[HSE06 hybrid DFT] ScAuAl [P-62c, No. 190], point defect Pd_Au (next to 6 Al and 3 Sc), 1 in 12: substitution energy = -1.07 eV
[DFT (PBEsol)] Ta3B2 [P4/mbm], Ir substituting for Ta (6-fold site), 1 in 18: substitution energy = 1.77 eV
[r2SCAN meta-GGA] TiAl7 [P2/m, No. 10], point defect Zr_Ti, 1 in 4: substitution energy = 0.02 eV
[DFT (PBEsol)] Pd3Ag7 [P-1, No. 2], point defect Zn_Ag (site 3 of 4), 1 in 21: substitution energy = -0.69 eV
[DFT-LDA] orthorhombic LaTiO3, point defect Bi_Ti, 1 in 8 (remark: doubtful: it includes the strain energy of another functional's geometry): substitution energy = 8.17 eV
[DFT (PBEsol)] SnGe11 [P1, No. 1], point defect As_Ge (site 9 of 11), 1 in 33: substitution energy = 0.53 eV
[OFR2] FePt3 [P4/mmm, No. 123], point defect W_Fe, 1 in 8 (remark: doubtful: it includes the strain energy of another functional's geometry): substitution energy = -0.54 eV
[DFT (PBEsol)] WCr4Ga [F-43m, No. 216], point defect Sb_Cr, 1 in 16: substitution energy = 1.89 eV